Computed values

| Compound | Case | Functional | Remark | Result |
|---|---|---|---|---|
| V_O with added N near the a-SiO₂/a-InGaZnO₄ interface (model 2) | 0.4 Å into the amorphous SiO2 from interface 1 | r2SCAN | one site in one model; includes a wider rearrangement of the stack; not checked against measurements | detachment energy of nitrogen as a free atom, with the charge state staying at 0 4.05 eV; energy required to remove the N atom to a free atom, with the Fermi level at the VBM of amorphous InGaZnO₄ 2.56 eV; energy required to remove the N atom to a free atom, with the Fermi level at midgap of amorphous InGaZnO₄ 4.21 eV; dissociation energy for release of a free N atom, E_F = E_CBM of a-InGaZnO₄ 4.97 eV |
| O-deficient site (V_O) with added N close to the a-Al₂O₃/a-InGaZnO₄ interface | 0.6 Å into the amorphous Al2O3 from interface 1 | HISS | one site in one model; a lower structure may be missing; includes a wider rearrangement of the stack; not checked against measurements | detachment energy of nitrogen as a free atom, with the charge state staying at +2 1.11 eV; energy required to remove the N atom to a free atom, with the Fermi level at the VBM of amorphous InGaZnO₄ 2.94 eV; energy required to remove the N atom to a free atom, with the Fermi level at midgap of amorphous InGaZnO₄ 1.17 eV |
| O-deficient site (V_O) with added N close to the a-HfO₂/a-In₂O₃ interface | 6.5 Å into the amorphous In2O3 from interface 1 | HISS | one site in one model; a lower structure may be missing; includes a wider rearrangement of the stack; not checked against measurements | energy required to remove the N atom to a free atom, with the Fermi level at the VBM of amorphous In₂O₃ 9.62 eV; energy required to remove the N atom to a free atom, with the Fermi level at midgap of amorphous In₂O₃ 6.66 eV; dissociation energy for release of a free N atom, E_F = E_CBM of a-In₂O₃ 3.70 eV |